First-principles data

* Cs2Zn(N3)4 in Pca21: DFT-r2SCAN mean Bader charge (Cs) 0.90 e, mean Bader charge (Zn) 1.30 e, mean Bader charge (N) -0.26 e
* RbZnFe2Br8 in C2/m: DFT-HSE06 calculated band gap 0.70 eV